Computed values

amorphous InGaZnO4 of low density (5.53 g/cm³), Ga atom (neighbours O at 1.84, 1.85 and 1.89 Å; H at 1.58 Å; nearest metal Zn at 3.01 Å; 1.58 Å from the defect) at an O vacancy holding one H (charge -1; as H on metal; the missing O was bonded to 2 In and 1 Ga; nearest metals Ga at 2.0 Å, In at 2.6 Å, In at 2.9 Å, Ga at 2.9 Å and Zn at 3.3 Å) | DFT (r2SCAN) (remark: such values missed their lab check; a learned potential made the glass; metals trap two of the electrons, and in HSE06 such forms are almost never as stable as charge +1; the sign means little, as η is near 1) | gallium-71 quadrupolar coupling C_Q: -17.1 MHz | EFG asymmetry parameter η: 0.97